First-principles data

L12 PdCu3 [Pm-3m]; r2SCAN meta-GGA; average DOS within approximately ±0.2 eV of the Fermi level 0.344 states/eV per atom; mean Fermi speed 6.800 10⁵ m/s